Computed values

r²SCAN predicts that La₈CoIn₂ (C2/m, monoclinic) has a states at the Fermi level of 0.91 per eV per atom. r²SCAN predicts that Ba₂AgZn₃Al₄ (P4̄m2, tetragonal) has a states at the Fermi level of 0.48 per eV per atom. r²SCAN gives Tm₂Ni₂Al (Immm, orthorhombic) a states at the Fermi level of 0.54 per eV per atom. r²SCAN gives Pd₉PtIn₂ (P4/mmm, tetragonal) a states at the Fermi level of 1.00 per eV per atom. r²SCAN predicts that half-Heusler LiInGe has a states at the Fermi level of 0.001 per eV per atom. r2SCAN+rVV10 predicts that La6As3Te2Se (C2/m) has a states at the Fermi level of 0.42 per eV per atom. r²SCAN gives Nb2ZnIn (P4/mmm) a states at the Fermi level of 0.36 per eV per atom. r²SCAN gives ScAl3 (P63/mmc) a states at the Fermi level of 0.42 per eV per atom. r²SCAN gives Ho2Ni2Sn (P4/mbm) a states at the Fermi level of 0.54 per eV per atom. r²SCAN predicts that Ti₂WGe₂ (P4/mbm, tetragonal) has a states at the Fermi level of 0.31 per eV per atom. r²SCAN predicts that MgRh₃B (P6₃/mmc, hexagonal) has a states at the Fermi level of 0.82 per eV per atom. r2SCAN+rVV10 gives La2NiAs (Cmcm) a states at the Fermi level of 0.61 per eV per atom. r²SCAN predicts that Y₃RhAu₂In₃ (P6̄2m, hexagonal) has a states at the Fermi level of 0.54 per eV per atom. r²SCAN predicts that La8ZnIn2 (C2/m) has a states at the Fermi level of 0.97 per eV per atom. r²SCAN gives BaNi (Cmcm, orthorhombic) a states at the Fermi level of 0.52 per eV per atom. r²SCAN gives Zr₃Ti₃Ga₂Si (P6̄2m, hexagonal) a states at the Fermi level of 0.84 per eV per atom.